First-principles data

Formula; Case; Theory; Remark; ETS relative to the separated reactants [eV]; Activation barrier from the adsorbed state [eV]
bare TiN(100) surface; "reaction [C4H9S]* + ZrCl4 → Cl* + [C4H9S]ZrCl3 at a full inhibitor layer of butanethiol (bound by BuSH → C4H9S* + ½ H2; 5.6 per nm²), 1.78 nm² supercell"; r2SCAN+rVV10; "not checked against measurements; from a constrained structure, not a true saddle; the reference layer relaxed to a lower form; the top may be a constrained point on the way into the layer"; 2.29; 2.63